DFT results

Compound & Space group & System & Method & Zinc-67 nuclear quadrupole coupling constant (NQCC) [MHz] & Spin-up minus spin-down electron count in the atom's Voronoi cell [electrons] \\
\hline
wurtzite ZnO & P63mc & Mg on Zn's site next to a vacancy of Zn, charge -1, spin 1/2, about Cs symmetry, nucleus: Zn with 4 O at 1.92 to 2.01 Å, 2.01 Å from the atom with the most spin & PBEsol on HSE06 geometries & 8.55 & 0.016 \\